Calculated properties

We ran RPBE on interstitial He at the 1/2⟨110⟩ edge dislocation in Ni (Fm-3m, no. 225) (1/2⟨110⟩(111) slip system, dislocation line along ⟨112⟩, one defect every 8.7 Å along the dislocation) and found that its nearest-neighbor distance of He at the dislocation core is 1.72 angstrom, its Löwdin charge on He at the dislocation core is 0.08 e, its distance of the lowest-energy site from the dislocation core centre is 2.4 angstrom and its Voronoi excess volume of its most favourable core site before segregation is 4.3 %.